compound	functional	remark	transition-state electronic energy relative to the separated reactants (singlet path) [kJ/mol]
insertion reaction IrH(PF3)4 + SiH2 → Ir(SiH3)(PF3)4 in the gas phase	ωB97M-V on a saddle from the learned potential OrbMol-v2	not checked against measurements; DFT didn't confirm this saddle	48.4
homogeneous gas reaction in which RhH2Cl and AlH3 swap ligands to yield RhH3 and AlH2Cl	PBE0-D3(BJ) on a saddle from the learned potential OrbMol-v2	not checked against measurements; DFT didn't confirm this saddle	-200.2